HSE06//r2SCAN+rVV10 run on α-cristobalite SiO2(101) (4.9 single silanols nm⁻²) following replacement of 3.7 OH nm⁻² by Cl, 1.63 nm² supercell finished: slab VBM vs. vacuum = -9.24 eV, slab E_C relative to the vacuum level = -1.51 eV